According to r2SCAN+rVV10, monoclinic Mo4SSe3Te4 in Cm, no. 8 (at p = 6 GPa) has a volume of 20.7 Å³/atom.